Mo3Co2NiSi3 [P3m1], [1-100] axis strained by +2%, remaining dimensions unchanged / r²SCAN / average DOS within approximately ±0.2 eV of the Fermi level: 0.529 states/eV per atom / E(ε) − E(0): 4.213 meV per atom / σ (uniaxial, tension positive): 4.742 GPa
TiIrRhIn [I-4m2] / PET-MAD-S 1.6 (machine-learned potential) / elastic tensor component C44: 92.66 GPa / ν (Hill average): 0.321 / polycrystalline longitudinal elastic wave velocity v_l: 5.008 km/s / v_t (polycrystal): 2.570 km/s / elastic Debye temperature θ_D: 342.9 K
FeCoAl2 [P4/mmm], P4/mmm-type order, 33% pairs of dissimilar atoms / BEEF-vdW / average DOS within approximately ±0.4 eV of the Fermi level: 0.763 states/eV per atom / spin polarisation in the vicinity of the Fermi level: -42.05 % / largest single-site spin moment (m_max): 0.562 μ_B
CSe2 [P42/mnm] / rVV10 / elastic tensor component C33: 10.85 GPa / elastic tensor component C44: 3.19 GPa
Ga4SiC4 [P6_3mc], -0.75% isotropic strain within the (0001) plane / r²SCAN / reciprocal of the direction-averaged inverse hole effective mass: 0.479 m_0 / direction-averaged in-plane stress σ_ip (positive for tension): -3.544 GPa
BaSrAu3Pb4As [Pmm2] / GGA-PBEsol / E_f: -0.39 eV/atom
PtZnC4N4 [P4_2/mcm], under 3 GPa / GGA-PBEsol / mean atomic volume: 17.2 Å³ per atom
TaPt5 [P-62m] / r2SCAN-L / E_f: -0.46 eV/atom
ordered Zr0.75Ti0.25CoGe [Pm] / GGA-PBEsol / mean atomic volume: 14.6 Å³ per atom
Mo2AuSe4 [Fd-3m] / HSE (remark: not the ground state) / average DOS within approximately ±0.4 eV of the Fermi level: 0.323 states/eV per atom / spin polarisation in the vicinity of the Fermi level: 89.73 % / largest single-site spin moment (m_max): 2.308 μ_B
AuCu2Sn4 [C2/m] / HISS / mean atomic volume: 20.9 Å³ per atom
layered LiCrO2 [R-3m] / HSE03 (remark: not the ground state) / net magnetic moment μ: 0.75 μ_B/atom
P2Se3 (diphosphorus triselenide) [P-3m1], keeping the As2Se3 lattice / r2SCAN0 / calculated energy gap: 1.18 eV
SnZn4S3Se2 [Imm2] / r²SCAN / m_e*: 1.49 m_0
alpha-quartz silicon dioxide, [11-20], [0001] shear strain component = +1.2% / r²SCAN / calculated energy gap: 6.58 eV [lab value: unstrained SiO2 (quartz, P3121): band gap = 9.0 eV (approximate)]
RbCaLuF6 [P-6] / r²SCAN / E_f: -4.03 eV/atom
ordered GeZnS1.5Te0.5 [Cm] / GGA-PBEsol / mean atomic volume: 20.5 Å³ per atom
Fe3Sn4 [C2/m] / r²SCAN / E_f: 0.11 eV/atom
orthorhombic palladium monosilicide, under uniaxial strain of +2.25% in the [010] direction / DFT-LDA / average DOS within approximately ±0.2 eV of the Fermi level: 0.234 states/eV per atom
Hg2AgSb [Amm2] / GGA-PBEsol / mean atomic volume: 27.0 Å³ per atom
MgMnZn [P4/nmm] / GGA-PBEsol / elastic tensor component C33: 101.3 GPa / elastic tensor component C44: 50.74 GPa / ν (Hill average): 0.271 / polycrystalline longitudinal elastic wave velocity v_l: 5.267 km/s / v_t (polycrystal): 2.953 km/s / elastic Debye temperature θ_D: 400.9 K
Zr3C2 [P4/mbm], keeping the Zr3B2 lattice / r²SCAN / average DOS within approximately ±0.2 eV of the Fermi level: 0.692 states/eV per atom
ZnMnPd6 [P4/mmm] / r²SCAN / density ρ: 10.69 g cm⁻³ / ⟨d_NN⟩: 2.745 Å / lattice parameter a: 3.890 Å / cell parameter along the c axis: 7.790 Å / ⟨d_NN⟩ (Mn site, 12-fold coordination): 2.758 Å
Y2CoRu2 [Immm] / PBEsol+DMFT / largest persistent d-electron local moment in the paramagnet: 1.010 μ_B / instantaneous d-shell moment (maximum over sites): 1.653 μ_B / quasiparticle mass renormalisation: 2.759